First-principles data

- ruthenium diboride (RuB<sub>2</sub>) in Pmmn, spin-orbit: if heavy: anisotropic Eliashberg theory in r2SCAN superconducting temperature by anisotropic Eliashberg theory in r2SCAN, with any correction for spin-orbit coupling 1.1 K
- intermetallic YMg<sub>5</sub>Zr<sub>4</sub> in Cmmm, spin-orbit: if heavy: anisotropic Eliashberg theory in r2SCAN superconducting temperature by anisotropic Eliashberg theory in r2SCAN, with any correction for spin-orbit coupling 1.9 K
- zirconium cadmium oxide (Zr<sub>3</sub>CdO) in Cmcm, spin-orbit: if heavy: anisotropic Eliashberg theory in r2SCAN superconducting temperature by anisotropic Eliashberg theory in r2SCAN, with any correction for spin-orbit coupling 0.4 K
- hexagonal vanadium diboride: anisotropic Eliashberg theory in r2SCAN superconducting temperature by anisotropic Eliashberg theory in r2SCAN, with any correction for spin-orbit coupling 0.4 K
- cobalt beryllium boride (CoBeB<sub>3</sub>) in Pmn2<sub>1</sub>, spin-orbit: if heavy: anisotropic Eliashberg theory in r2SCAN superconducting temperature by anisotropic Eliashberg theory in r2SCAN, with any correction for spin-orbit coupling 29.3 K
- Nb<sub>2</sub>CH in R-3m, spin-orbit: if heavy: anisotropic Eliashberg theory in r2SCAN superconducting temperature by anisotropic Eliashberg theory in r2SCAN, with any correction for spin-orbit coupling 2.8 K
- ruthenium boride (Ru<sub>2</sub>B<sub>3</sub>) in P6<sub>3</sub>/mmc, spin-orbit: if heavy: anisotropic Eliashberg theory in r2SCAN superconducting temperature by anisotropic Eliashberg theory in r2SCAN, with any correction for spin-orbit coupling 0.0 K
- zirconium niobium carbide (ZrNbC<sub>2</sub>) in P-3m1, spin-orbit: if heavy: anisotropic Eliashberg theory in r2SCAN superconducting temperature by anisotropic Eliashberg theory in r2SCAN, with any correction for spin-orbit coupling 9.7 K
- yttrium silver silicide (Y<sub>2</sub>AgSi<sub>3</sub>) in P-6m2, spin-orbit: if heavy: anisotropic Eliashberg theory in r2SCAN superconducting temperature by anisotropic Eliashberg theory in r2SCAN, with any correction for spin-orbit coupling 2.5 K
- scandium zinc oxide (Sc<sub>3</sub>ZnO) in Pm-3m, spin-orbit: if heavy: anisotropic Eliashberg theory in r2SCAN superconducting temperature by anisotropic Eliashberg theory in r2SCAN, with any correction for spin-orbit coupling 0.0 K
- Sc3O2S2 in R-3m, spin-orbit: if heavy: anisotropic Eliashberg theory in r2SCAN superconducting temperature by anisotropic Eliashberg theory in r2SCAN, with any correction for spin-orbit coupling 27.6 K
- intermetallic YSc<sub>2</sub>Rh<sub>4</sub>Al in P4/mmm, spin-orbit: if heavy: anisotropic Eliashberg theory in r2SCAN superconducting temperature by anisotropic Eliashberg theory in r2SCAN, with any correction for spin-orbit coupling 0.0 K
- niobium boride (Nb<sub>2</sub>B) in Cmcm, spin-orbit: if heavy: anisotropic Eliashberg theory in r2SCAN superconducting temperature by anisotropic Eliashberg theory in r2SCAN, with any correction for spin-orbit coupling 0.8 K
- scandium molybdenum carbide (Sc<sub>2</sub>Mo<sub>2</sub>C<sub>3</sub>) in C2/m, spin-orbit: if heavy: anisotropic Eliashberg theory in r2SCAN superconducting temperature by anisotropic Eliashberg theory in r2SCAN, with any correction for spin-orbit coupling 0.0 K
- N1 O5 Sc8 in Pmmm, spin-orbit: if heavy: anisotropic Eliashberg theory in r2SCAN superconducting temperature by anisotropic Eliashberg theory in r2SCAN, with any correction for spin-orbit coupling 1.3 K
- Ti4NbN5 in I4/m, spin-orbit: if heavy: anisotropic Eliashberg theory in r2SCAN superconducting temperature by anisotropic Eliashberg theory in r2SCAN, with any correction for spin-orbit coupling 14.6 K
- barium oxide (Ba<sub>7</sub>O<sub>6</sub>) in P-3m1, spin-orbit: if heavy: anisotropic Eliashberg theory in r2SCAN superconducting temperature by anisotropic Eliashberg theory in r2SCAN, with any correction for spin-orbit coupling 0.0 K
- yttrium scandium zirconium nitride (YSc<sub>2</sub>Zr<sub>2</sub>N<sub>5</sub>) in R-3m, spin-orbit: if heavy: anisotropic Eliashberg theory in r2SCAN superconducting temperature by anisotropic Eliashberg theory in r2SCAN, with any correction for spin-orbit coupling 1.1 K
- ScBeSi in P63/mmc, spin-orbit: if heavy: anisotropic Eliashberg theory in r2SCAN superconducting temperature by anisotropic Eliashberg theory in r2SCAN, with any correction for spin-orbit coupling 0.0 K
- molybdenum monoboride (MoB) in Pnma, spin-orbit: if heavy: anisotropic Eliashberg theory in r2SCAN superconducting temperature by anisotropic Eliashberg theory in r2SCAN, with any correction for spin-orbit coupling 13.8 K
- lithium scandium oxide (LiSc<sub>2</sub>O<sub>3</sub>) in P-3m1, spin-orbit: if heavy: anisotropic Eliashberg theory in r2SCAN superconducting temperature by anisotropic Eliashberg theory in r2SCAN, with any correction for spin-orbit coupling 18.9 K
- Al2 H2 N8 Ti5 in P-3m1, spin-orbit: if heavy: anisotropic Eliashberg theory in r2SCAN superconducting temperature by anisotropic Eliashberg theory in r2SCAN, with any correction for spin-orbit coupling 17.3 K
- B1 N1 V3 in Cmcm, spin-orbit: if heavy: anisotropic Eliashberg theory in r2SCAN superconducting temperature by anisotropic Eliashberg theory in r2SCAN, with any correction for spin-orbit coupling 0.8 K
- As2 In1 Se2 in R-3m, spin-orbit: if heavy: anisotropic Eliashberg theory in r2SCAN superconducting temperature by anisotropic Eliashberg theory in r2SCAN, with any correction for spin-orbit coupling 1.4 K